V_Ga + 2H complex near the amorphous Al<sub>2</sub>O<sub>3</sub>/amorphous InGa<sub>3</sub>Zn<sub>2</sub>O<sub>8</sub> interface, 2.2 Å into the amorphous InGa3Zn2O8 from interface 1 / HSE (remark: one site in one model; the glass itself may hold the carrier; includes a wider rearrangement of the stack; this method missed its lab check) / (+3/+2) charge transition level above the a-InGa<sub>3</sub>Zn<sub>2</sub>O<sub>8</sub> VBM: 0.77 eV